Crystal, Symmetry, System, Theory, Transition level above valence band (+1/-1) [eV], Transition level below conduction band (+1/-1) [eV]
BaGa(BO3)F2, P63/m, Cl on O's site, r²SCAN with HSE06 band edges, 5.74, 1.47